Calculated properties

AgCuZn2 (space group Pmm2, no. 25); r²SCAN; V/N 14.1 Å^3/atom